Q: What does WC give for PdCu2In2 in R-3m?
A: The DOS within ~0.2 eV of E$_F$ is 0.265 states/eV per atom.

Q: What does r²SCAN+SOC give for NbPt$_3$ in Pm$\bar{3}$m (uniaxially strained by +0.75% along [001])?
A: The DOS within ~0.2 eV of E$_F$ is 1.302 states/eV per atom, the average Fermi velocity is 2.350 10⁵ m/s, the elastic strain energy is 0.515 meV per atom and the applied uniaxial stress (σ > 0 for tension) is 1.418 GPa.

Q: What does DFT-PBEsol give for TaCr2Co5 in Cmmm?
A: The DOS within ~0.2 eV of E$_F$ is 1.144 states/eV per atom, the Hill shear modulus is 126.9 GPa, the polycrystalline Young's modulus (Hill) is 329.1 GPa, the isotropic Poisson ratio (VRH) is 0.296, the longitudinal wave velocity of the polycrystalline aggregate is 6.379 km/s and the transverse wave speed c$_T$ in a polycrystalline solid is 3.433 km/s.

Task: estimate the DFT-HSE06 result for InGa$_3$PBi$_3$ in Pmm2.
Answer: DOS within ~0.2 eV of E$_F$ 0.046 states/eV per atom